Compound & Symmetry & Case & Functional & Result \\
\hline
tetragonal AlInN2(110) surface & I-42d & 5.0-Å-thick slab & PBE & average nearest-neighbor distance ⟨dNN⟩ 1.900 angstrom; film thickness (nucleus to nucleus) 3.731 angstrom; shortest interatomic distance 1.812 angstrom \\
ZnSiPAs & - & thin (11-20)-oriented layer, about 8 Å thick, orientation given in the ordered crystal's axes, with bismuth in place of the outermost arsenic & PBE & average nearest-neighbor distance ⟨dNN⟩ 2.375 angstrom; thickness t measured between outermost atomic centres 6.818 angstrom; shortest interatomic distance between a substituted site and the remainder of the film 2.616 angstrom \\
ZrTiO4 & C2/m & (100) surface, 6.1 Å film & PBEsol & average nearest-neighbor distance ⟨dNN⟩ 1.893 angstrom; film thickness (nucleus to nucleus) 4.352 angstrom; shortest interatomic distance 1.773 angstrom \\
tetragonal GaLiO2(110) surface & P4/mmm & 6.4-Å-thick slab & PBE & average nearest-neighbor distance ⟨dNN⟩ 1.931 angstrom; film thickness (nucleus to nucleus) 4.722 angstrom; shortest interatomic distance 1.924 angstrom \\